First-principles data

Calculations on ZnAl₂ZrN₄ in Pm with MACE-MPA-0+D3(BJ) (machine-learned potential) yield an atomic volume of 12.0 Å³ per atom.